Computed values

formation of the CO⁺/Ni(CO)2⁻ ion pair in electron collisions with free Ni(CO)3 molecules; CCSD(T)//ωB97X-D3(BJ) (remark: not checked against measurements; spin-contaminated); minimum energy thermochemically required for the reaction at 0 K 15.06 eV